Calculated properties

MnO3Cl (Cmc21)
functional: r2SCAN+rVV10
E_f: -0.97 eV/atom

CuTaTe2 (P21/m)
functional: r²SCAN
reflectivity (450 nm): 41 %
reflectivity (550 nm): 38 %
reflectivity (633 nm): 37 %
reflectivity (650 nm): 37 %

12R-Cs2NaFeF6
functional: r2SCAN+U
E_f: -2.96 eV/atom

AgSc(SO4)2 (C2/m)
functional: r²SCAN
elastic shear modulus: 20.3 GPa
modulus of elasticity in tension: 51.6 GPa
negative ratio of transverse to axial strain: 0.27
ρ_calc: 3.48 g/cm3
bulk modulus (K): 21.3 GPa
A^U: 4.0

Sr4Fe3IrO12 (P4/m)
functional: r2SCAN+U
magnitude of the spin contribution to the iridium magnetic moment in the presence of SOC: 1.04 Bohr magnetons
net spin moment with SOC: 6.83 μB per formula unit

intermetallic Tb4ZrAl15 (R-3m)
functional: r²SCAN
imaginary dielectric function ε_2 (interband only) at 0.5 eV: 72
imaginary dielectric function ε_2 (interband only) at 0.75 eV: 53
imaginary dielectric function ε_2 (interband only) at 1 eV: 45
imaginary dielectric function ε_2 (interband only) at 1.25 eV: 30
imaginary dielectric function ε_2 (interband only) at 1.5 eV: 28
imaginary dielectric function ε_2 (interband only) at 2 eV: 26

CeSe4Cl6 (P-1)
functional: r2SCAN+rVV10
Ce 5d PDOS per atom integrated over occupied states: 2.0
Ce 4f PDOS per atom integrated over occupied states: 1.0
normalized first moment of the occupied Ce 4f projected density of states about the VBM: -0.85 eV
Se 4p PDOS per atom integrated over occupied states: 3.7
Cl 3p PDOS per atom integrated over occupied states: 5.4
normalized first moment of the occupied Cl 3p projected density of states about the VBM: -1.27 eV

CaCo2AsP (I4mm)
functional: r²SCAN
electronic density of states at the Fermi level N(E_F): 0.43 per eV per atom